DFT results

Q: What does LAK ΔSCF on r2SCAN geometries give for a Zn atom (with a share of the trapped electrons; neighbours O at 1.99, 2.02 and 2.15 Å; nearest metal Ga at 2.44 Å; 2.67 Å from the defect) at an O vacancy holding one H (charge -1; as H on metal; the missing O was bonded to 2 In and 1 Zn; nearest metals In at 2.0 Å, In at 2.1 Å, Zn at 2.7 Å, Zn at 3.5 Å and In at 3.6 Å) in low-density amorphous structure of InGaZnO₄ at 5.53 grams per cubic centimetre (remark: not checked against measurements; a learned potential made the glass; it may ionize in a larger cell; metals trap two of the electrons, and in HSE06 such forms are almost never as stable as charge +1; without the cell's charged background, about 0.2 eV higher per unit of positive charge)?
A: The E_B(Zn 2p) − ⟨E_B(Zn 2p, defect-free film)⟩ is -0.05 eV.